Formula, Symmetry, Case, Theory, Mean nearest-neighbor separation [Å], z_max − z_min of the slab's atomic positions [Å], Minimum nearest-neighbour distance [Å]
CoTiSi(101̄0) surface, P6̄2m, 15.5-Å-thick slab, DFT (PBEsol), 2.385, 14.40, 2.267
half-Heusler BiCoZr(110) surface, -, 4.3-Å-thick slab, DFT (PBEsol), 2.419, 2.811, 2.277
PdNiSi2, Pmn21, "(010) surface, 10.7 Å film", DFT (PBEsol), 2.327, 9.497, 2.247
TiNbCN, R3m, "(11-20) surface, 9.2 Å film", DFT (PBEsol), 2.076, 7.713, 1.970